Simulation summary

With r2SCAN, we obtain for tetragonal intermetallic CoPd2Al3 [P4/mmm] a plasma energy ħω_p of 5.68 eV, a root mean square (RMS) electron velocity on the Fermi surface of 7.16 ×10⁵ m/s, a figure of merit ρ0λ of 11.7 ×10⁻¹⁶ Ω m², a lowest Drude plasma frequency of 3.23 eV, a maximum plasma energy ħω_p of 6.57 eV and a figure of merit ρλ along the optimal transport axis of 8.96 ×10⁻¹⁶ Ω m².

With r2SCAN+rVV10, we obtain for monoclinic sodium antimonide NaSb [P2_1/c] a per-atom electron population of the occupied Sb(5s) states of 1.7, a barycentre of the filled part of the Sb 5s band referenced to the valence band edge Ev of -8.92 eV, a per-atom electron population of the occupied Sb(5p) states of 3.8 and a barycentre of the filled part of the Sb 5p band referenced to the valence band edge Ev of -2.14 eV.

Calculations on trigonal MnSbTe [P3m1] with r2SCAN + spin-orbit coupling yield a MCA constant of 2.35 MJ/m³ and a magnetocrystalline anisotropy energy of 1.1 meV per magnetic atom.

With r2SCAN, we obtain for orthorhombic manganese uranium nitride MnU2N3 [Immm] an interband ε2 at 3 eV of 7.6 and an interband ε2 at 5 eV of 8.7.

With r2SCAN, we obtain for ZrIr6Si4 [P-6m2] a perceptual lightness L* of 76, a colour parameter a* of 2, a CIELAB b* of 3 and a chroma C* of 3.

Calculations on triclinic copper magnesium tungsten oxide CuMg2WO6 [P1] with r2SCAN+U yield an energy above the convex hull of 87 meV/atom and a theoretical density of 5.94 g/cm³.

Calculations on trigonal Tm2CBrCl [P3m1] with r2SCAN+rVV10 shifted to the HSE06 gap (remark: 4f levels left out) yield a calculated absorption onset relative to the band gap of 0.13 eV, an E_onset (direct absorption, α = 10/μm) of 1.77 eV, an absorption coefficient at 589 nm from direct transitions of 20 per μm and an ideal solar cell efficiency η (thickness L = 0.5 μm, direct absorption) of 25.8 %.

With r2SCAN, we obtain for cubic cerium copper antimonide Ce3Cu3Sb4 [I-43d] a net magnetization of 0.00 μB/atom.

With r2SCAN, we obtain for CePu4Co3 [P4/mbm] a 5d-projected local density of states at the Fermi level per eV per cerium atom of 0.34, a 4f-projected local density of states at the Fermi level per eV per cerium atom of 0.59, a 6d-projected local density of states at the Fermi level per eV per plutonium atom of 0.40, a 5f-projected local density of states at the Fermi level per eV per plutonium atom of 1.07 and a 3d-projected local density of states at the Fermi level per eV per cobalt atom of 0.49.

Calculations on monoclinic Cu2C5NH4SCl [Pc] with r2SCAN shifted to the HSE06 gap yield an E_onset (direct absorption, α = 1/μm) of 3.02 eV, a calculated absorption onset relative to the band gap of 0.43 eV, an E_onset (direct absorption, α = 10/μm) of 3.10 eV, an absorption coefficient at 589 nm from direct transitions of 0.00 per μm and an ideal solar cell efficiency η (thickness L = 0.5 μm, direct absorption) of 3.6 %.

Calculations on tetragonal thallium silver palladium chloride Tl2AgPdCl6 [I4/m] with r2SCAN+rVV10 yield an on-site magnetic moment m_Pd of 0.49 Bohr magnetons.

Calculations on triclinic Mn3FeSn2P6O24 [P1] with r2SCAN+U yield a per-atom electron population of the occupied Mn(3d) states of 5.1, a barycentre of the filled part of the Mn 3d band referenced to the valence band edge Ev of -2.72 eV, a per-atom electron population of the occupied Fe(3d) states of 5.6, a barycentre of the filled part of the Fe 3d band referenced to the valence band edge Ev of -7.05 eV, a per-atom electron population of the occupied Sn(5s) states of 0.7 and a barycentre of the filled part of the Sn 5s band referenced to the valence band edge Ev of -9.54 eV.

Calculations on monoclinic SrCo2(PO4)2·2H2O [C2/m] with r2SCAN+U yield an electric field gradient Vzz at Sr of -3.57 ×10²¹ V/m², a Sr-site field-gradient asymmetry parameter of 0.72, an absolute value of the nuclear quadrupole coupling constant of strontium of 26.3 MHz, a highest nuclear quadrupole resonance frequency of strontium of 4.20 MHz, an electric field gradient Vzz at Co of 10.4 ×10²¹ V/m² and a Co-site field-gradient asymmetry parameter of 0.83.

Calculations on the 193Ir nuclear gamma resonance (NGR) spectrum of rhombohedral intermetallic LaIrZn2 [R3m] with r2SCAN yield an Ir Mössbauer isomer shift with respect to iridium metal of 1.14 mm/s.

With r2SCAN shifted to the HSE06 gap, we obtain for alpha-Y2NCl3 a refractive index at 589 nm for light polarized along a of 2.03, a refractive index at 589 nm for light polarized along b of 2.03 and a refractive index at 589 nm for light polarized along c of 2.08.

Calculations on monoclinic lithium terbium erbium selenide Li3TbEr2Se6 [C2/m] with r2SCAN yield an electron band mass of 0.44 m₀.

With r2SCAN, we obtain for Y2Fe2Al2C [C2/m] a density of electronic states at εF of 0.41 per eV per atom.

Calculations on orthorhombic ordered Cs1.5Na0.5Se [Ibam] with r2SCAN+rVV10 yield an electron band mass of 0.33 m₀.

With r2SCAN, we obtain for EuMn2P2 [P-3m1] an interband ε2 at 0.5 eV of 11, an interband ε2 at 0.75 eV of 6.0, an interband ε2 at 1 eV of 8.1, an interband ε2 at 1.25 eV of 6.1, an interband ε2 at 1.5 eV of 5.6 and an interband ε2 at 2 eV of 8.3.

Calculations on C12H8BrFO [Cc] with r2SCAN+rVV10 yield an n-type DOS effective mass of 5.3 m₀, a Nc at 300 K of 3.1e+20 cm⁻³, an energy offset of the second conduction band from the first of 0.05 eV, a valence-band hole effective mass of 5.8 m₀, a valence band DOS mass of 7.0 m₀ and an effective density of states at the valence band edge at 300 K of 4.7e+20 cm⁻³.

With r2SCAN+U+rVV10, we obtain for monoclinic NiN6H12O4 [C2/m] an electron band mass of 6.20 m₀.

Calculations on monoclinic AlTeS3 [P2_1/c] with r2SCAN+rVV10 yield an electric field gradient Vzz at Al of 1.14 ×10²¹ V/m², an Al-site field-gradient asymmetry parameter of 0.53, an absolute value of the nuclear quadrupole coupling constant of aluminum of 4.03 MHz, a highest nuclear quadrupole resonance frequency of aluminum of 1.15 MHz, an electric field gradient Vzz at Te of -32.3 ×10²¹ V/m² and a Te-site field-gradient asymmetry parameter of 0.74.

Calculations on triclinic AgPdBF6 [P1] with r2SCAN yield an E_f of -2.04 eV per atom.

With r2SCAN, we obtain for Sr4CrN4 [Pnma] an average volume per atom of 19.7 Å³ per atom.

With r2SCAN+rVV10, we obtain for rhombohedral praseodymium bromide PrBr2 [R3m] an average volume per atom of 32.3 Å³ per atom.

With r2SCAN+rVV10, we obtain for NaBiGeS3 [P21/m] an average volume per atom of 25.2 Å³ per atom.

Calculations on orthorhombic intermetallic Y3Pt2Al3 [Pnma] with r2SCAN yield a mean net atomic charge of Y from Bader analysis of 1.63 e, a mean net atomic charge of Pt from Bader analysis of -3.47 e and a mean net atomic charge of Al from Bader analysis of 0.69 e.

With r2SCAN, we obtain for tetragonal palladium silver antimonide Pd14AgSb [P4/mmm] a plasma energy ħω_p of 3.83 eV, a root mean square (RMS) electron velocity on the Fermi surface of 2.74 ×10⁵ m/s, a figure of merit ρ0λ of 10.6 ×10⁻¹⁶ Ω m², a lowest Drude plasma frequency of 3.58 eV, a maximum plasma energy ħω_p of 3.95 eV and a figure of merit ρλ along the optimal transport axis of 10.1 ×10⁻¹⁶ Ω m².

Calculations on tetragonal lanthanum magnesium cobalt antimonide La2MgCoSb [P4/mmm] with r2SCAN+rVV10 yield a real part of the dielectric function at 633 nm of 7.3 and an imaginary part of the dielectric function at 633 nm of 12.

Calculations on orthorhombic copper nickel selenide CuNi2Se4 [Cmmm] with r2SCAN yield a mean net atomic charge of Cu from Bader analysis of 0.46 e, a mean net atomic charge of Ni from Bader analysis of 0.52 e and a mean net atomic charge of Se from Bader analysis of -0.38 e.

With r2SCAN, we obtain for trigonal LiRbSeF6 [P312] an electron band mass of 1.80 m₀.

With r2SCAN, we obtain for CrPd2 [Pnma] a per-atom electron population of the occupied Cr(3d) states of 4.8, a mean energy of the filled chromium 3d states measured from the Fermi level of -1.82 eV, a per-atom electron population of the occupied Pd(4d) states of 9.3 and a mean energy of the filled palladium 4d states measured from the Fermi level of -2.97 eV.